Computed values

r2SCAN ΔSCF on r2SCAN+rVV10 geometries run on hydroxylated m-HfO2(-111) slab with 2.3 singly coordinated and 2.3 bridge-bonded OH groups per nm² of surface, O atom (in C2H7HfNO; bonded to H and Hf) of the adsorbed product of the step (O)2Hf(NMe2)2* + H2O → (O)2Hf(NMe2)(OH)* + HNMe2 (earlier: Hf(NMe2)4 binds at O-H and loses NMe2 as HNMe2, then the grafted group loses NMe2 as HNMe2 to another O-H), θ = 0.76 nm⁻² (remark: not checked against measurements; the product may have lower forms) finished: EB(O 1s) − EB(O 1s of O bonded to 2 H in gas-phase H2O) = -3.27 eV, initial-state contribution to the O 1s core-level shift relative to O bonded to 2 H in gas-phase H2O = -0.39 eV, final-state effect on the O 1s core-electron binding energy shift from O bonded to 2 H in gaseous H2O = -2.88 eV
rev-vdW-DF2 run on CHCHC adsorbed on C49 TiSi2(021) with Si termination (a < c < b setting) finished: net atoms-in-molecules (AIM) charge of the adsorbate = -2.11 e, ΔWF on adsorption, 1.36 nm² per adsorbate = -0.20 eV, upper end of the adsorbate's harmonic vibrational spectrum = 3012 1/cm
vdW-DF2 run on Ta(NMe2)5 adsorbed on bare Rh(111), coverage 1.01 per nm², reacted: split into TaC8H24N4 (on Rh) and C2H6N (on Rh), 1 Ta-N bond opened (remark: the same calculation in r2SCAN+rVV10 missed its lab check; other products may be lower) finished: reaction energy for chemisorption from the gas, with reaction at the surface (negative = exothermic) = -0.87 eV
optB88-vdW//rev-vdW-DF2 run on MoBr2* dissociation into MoBr* and Br* on the Si-terminated (112) surface of tetragonal MoSi2 with 12.1 preadsorbed O atoms per nm², A = 1.24 nm² (remark: the same calculation in rev-vdW-DF2 missed its lab check on clean surfaces' barriers; the surface itself rearranges; a bond is so stretched that an adsorbate may be little more than its pieces; the layer has a lower arrangement that the search missed; the saddle has no imaginary mode on a rigid slab; may include a further rebuilding of the surface) finished: transition-state energy relative to the adsorbed reactant = 0.80 eV
ωB97M-V//ωB97X-D3(BJ) run on gaseous CClI, name: chloroiodomethylene finished: VIE = 9.27 eV, adiabatic ionization energy = 8.59 eV
rev-vdW-DF2 run on coherently strained Pt on Ta(100) (remark: the same calculation in r2SCAN+rVV10 missed its lab check on wetting; the program warned about an electronic state) finished: −E_ads per atom for the first monolayer, relative to free atoms (positive = bound) = 7.64 eV
DFT (LDA) run on bilayer of α-In2Se3-type Ga2Se3 (fourfold side up) on α-In2Se3-type Ga2Se3 (fourfold side down) in AbBcA AbCcA stacking, site letters run upward through the stack, cations lowercase and anions uppercase (remark: not checked against measurements) finished: energy relative to AbBcA BcAaB stacking = 83.72 meV per unit cell, perpendicular distance between facing atomic planes of neighbouring layers = 3.780 Å
r2SCAN+rVV10 run on amorphous SiO2 with 4.1 OH per nm², reaction O-H* + Hf(NMe2)4 → O-Hf(NMe2)3* + HNMe2 (Hf(NMe2)4 = tetrakis(dimethylamido)hafnium) at a full inhibitor layer of trimethoxy(phenyl)silane (bound by SiPh(OMe)3 + H* → SiC8H11O2* + CH4O; 2.1 per nm²), 1.45 nm² cell (remark: one patch of a glass that a learned potential made; the slab has a lower form) finished: H–N distance of the forming or breaking bond in the activated complex = 1.45 Å, Hf–O distance of the forming or breaking bond in the activated complex = 3.29 Å, O–H distance of the forming or breaking bond in the activated complex = 1.10 Å, Hf–N distance of the forming or breaking bond in the activated complex = 2.17 Å